Simulation summary

We ran DFT-HSE06 on LiGdSe2 [R-3m] and found that its net magnetic moment is 1.8 μB/atom.
When CuCo [Pmmn] is calculated with TPSS, the net magnetic moment is 0.8 μB/atom.
When rock-salt FeN is calculated with PW91 (remark: not the ground state), the net magnetic moment is 1.1 μB/atom.
When MnPt2Fe [Pmmm] is calculated with DFT-PBE (remark: not the ground state), the net magnetic moment is 1.8 μB/atom.
We ran DFT-PBEsol on A-Gd2O3 (uniaxially strained by -4.5% along [1-100], zero transverse strain) and found that its net magnetic moment is 2.8 μB/atom.
We ran PBE+U on Gd5In2Bi6 [P2/m] and found that its net magnetic moment is 2.3 μB/atom.
When TiTaO4 [Cmmm] is calculated with DFT-HSE06, the net magnetic moment is 0.2 μB/atom.
We ran DFT-PBEsol on CoMnSi [F-43m] and found that its net magnetic moment is 1.0 μB/atom.
We ran SCAN on SnRuBa2O6 [P4/mmm] (remark: doubtful: the run may have ended in a false, metastable or unconverged electronic or spin state) and found that its net magnetic moment is 0.0 μB/atom.
We ran DFT-PBEsol on CuFeSe2 [R-3m] (started as C2/m) and found that its net magnetic moment is 0.7 μB/atom.
When VMoS2Se2 [P3m1] is calculated with r2SCAN+rVV10, the net magnetic moment is 0.2 μB/atom.
When ErS [Fm-3m] is calculated with DFT-r2SCAN (remark: not the ground state), the net magnetic moment is 1.2 μB/atom.
When a sheet of HfVS4 is calculated with PW91, the net magnetic moment is 0.2 μB/atom.
When GaCuCoCr [P4mm] (12 GPa) is calculated with DFT-PBE, the net magnetic moment is 0.0 μB/atom.
We ran MS2 on SnSiMoO6 [R3] and found that its net magnetic moment is 0.2 μB/atom.
When Ni3Li4O3F4 [I4/mmm] is calculated with DFT-r2SCAN, the net magnetic moment is 0.0 μB/atom.
We ran DFT-r2SCAN on FeIn2O4 [Imma] and found that its net magnetic moment is 0.0 μB/atom.
When PdCoFe2 [Cmcm] is calculated with DFT-PBE, the net magnetic moment is 1.9 μB/atom.
We ran WC on SnMn2S4 [Cmmm] (ε_biax = -2.4% in the (001) plane) and found that its net magnetic moment is 0.0 μB/atom.
When NiCo3Fe4 [I4/mmm] is calculated with DFT-PBE, the net magnetic moment is 2.1 μB/atom.
When AlInMn [Fmmm] is calculated with DFT-PBE, the net magnetic moment is 0.6 μB/atom.
We ran DFT-PBE on SnAlPr [I41md] (+3% (001) biaxial strain, out-of-plane dimension fixed) and found that its net magnetic moment is 0.8 μB/atom.
We ran DFT-PBE on Cu2ZnSnO4 [P-3m1] (-2.4% biaxial strain in the (0001) plane, other dimensions held) (remark: doubtful: the smearing may have much effect on the result) and found that its net magnetic moment is 0.0 μB/atom.
We ran DFT-r2SCAN on FeNi [C2/m] and found that its net magnetic moment is 1.8 μB/atom. Measurements on Fe0.5Ni0.5 (alloy, Fm-3m) find a saturation moment per atom of 1.56 μB (single crystal, 300 K, disordered, volume magnetization).